Computed values

InGaZnO₄ [P2/m], N substitutional on O adjacent to a H interstitial defect, with its cations ordered, on the O site with 2 Ga + 2 Zn neighbours at a mean 2.03 Å, net spin 1 μB at charge +3 and 0 μB at charge +2, in a metastable form at charge +2
functional: r²SCAN
remark: one charge is never the lowest (negative U); the pair isn't bound at some charges; one charge would lose its carrier to a band; from an extrapolated curve; such barriers missed their lab check, and real ones can be far lower
electron capture barrier E_b (classical, CCD, initial charge state q = +3): 0.04 eV
electron capture barrier from Marcus theory (initial charge state +3): 0.07 eV
classical thermal barrier for hole capture from the 1D configuration-coordinate model, starting charge state +2: 0.31 eV
activation barrier for capture of a hole at charge +2, Marcus model: 0.31 eV